Calculated properties

SevenNet-l3i5 (machine-learned potential) run on A-type La2O3, N_O (6-fold site), under +1% of biaxial strain in the (0001) plane, 1 in 18 finished: substitution energy = 5.02 eV
vdW-DF2 run on Ir2PtNiSi4 (space group Pm), Sb_Si (site 2 of 4), 1 in 16 (remark: doubtful: it includes the strain energy of another functional's geometry) finished: substitution energy = 1.90 eV
rev-vdW-DF2 run on Ge2Sc2Te5 (space group P-3m1), Hg substituting for Sc, 1 in 8 finished: substitution energy = 3.05 eV
optB88-vdW run on beta-BiI (space group C2/m), Te substituting for I (site 2 of 2), 1 in 12 (remark: doubtful: it includes the strain energy of another functional's geometry) finished: substitution energy = 1.21 eV
PET-MAD-S 1.6 (machine-learned potential) run on zinc-blende GaSb (space group F-43m), S substituting for Sb, 1 in 16 finished: substitution energy = -0.05 eV
rev-vdW-DF2 run on ordered In0.25Ga0.75Se0.75S0.25 (space group P3m1), Hg_In, 1 in 4 (remark: doubtful: it includes the strain energy of another functional's geometry) finished: substitution energy = 1.28 eV
revPBE run on ordered Ge0.7Si0.3 (space group Cm), P_Ge (site 1 of 7), 1 in 21 (remark: doubtful: it includes the strain energy of another functional's geometry) finished: substitution energy = 0.52 eV
MACE-MPA-0 (machine-learned potential) run on ordered Sn0.5Ge0.5 (space group P3m1), P_Ge (site 1 of 3), 1 in 12 finished: substitution energy = 0.00 eV
GGA-PBE run on ordered CdSe0.5Te0.5 (space group R3m), I_Te, under -1.2% of biaxial strain in the (0001) plane ({111} on the underlying cubic axes), 1 in 7 finished: substitution energy = 0.37 eV
SevenNet-l3i5 (machine-learned potential) run on cubic K2Sn2O3, Bi_Sn, 1 in 8 finished: substitution energy = 1.23 eV
LDA run on Al5BN4P2 (space group P3m1), As_P (3-fold site), 1 in 8 finished: substitution energy = 0.75 eV
SevenNet-0 (machine-learned potential) run on Au2O3 (space group Fdd2), F substituting for O (2-fold site), 1 in 18 finished: substitution energy = -1.34 eV
GGA-PBE run on GaSn (space group I-4m2), Al_Sn, 1 in 16 finished: substitution energy = 0.32 eV
GGA-PBEsol run on HfSiC2 (space group P3m1), Al_Si (site 1 of 2), 1 in 18 finished: substitution energy = 1.14 eV
LDA run on SnPtSSe3 (space group P3m1), Sb_S, 1 in 4 (remark: doubtful: it includes the strain energy of another functional's geometry) finished: substitution energy = 1.36 eV
GGA-PBE run on orthorhombic PtSi (space group Pnma), Au substituting for Pt, 1 in 16 finished: substitution energy = 1.82 eV